| Formula | Space group | Functional | Reflectivity for light of wavelength 450 nm [%] | Reflectivity for light of wavelength 550 nm [%] | Reflectivity for light of wavelength 633 nm [%] | Reflectivity for light of wavelength 650 nm [%] |
|---|---|---|---|---|---|---|
| MgPdGa2 | Cmcm, orthorhombic | r2SCAN | 57 | 56 | 67 | 69 |
| Y2Ga3Al | Fmmm | r2SCAN | 45 | 43 | 49 | 50 |
| Mo2Mn3Fe | P63/mmc | r2SCAN | 61 | 63 | 62 | 62 |
| Mn2Au5 | C2/m, monoclinic | r2SCAN | 58 | 60 | 64 | 64 |
| BaPtAs2 | Cmcm, orthorhombic | r2SCAN | 37 | 43 | 48 | 49 |
| Ba3Au2Bi4 | C2/m, monoclinic | r2SCAN+rVV10 | 44 | 48 | 46 | 46 |
| Nb3SiN | Cmcm, orthorhombic | r2SCAN | 57 | 56 | 54 | 55 |
| CaAuSb | P63/mmc | r2SCAN | 48 | 53 | 53 | 54 |
| SrCuAu4Ga2 | R-3m, rhombohedral | r2SCAN | 60 | 70 | 75 | 75 |
| Ca2Ir12Si7 | P-6, hexagonal | r2SCAN | 48 | 51 | 51 | 52 |
| Cu3Au2Zn2 | C2/m, monoclinic | r2SCAN | 50 | 72 | 82 | 84 |
| Pd3CuSb | P21/m | r2SCAN | 50 | 57 | 60 | 61 |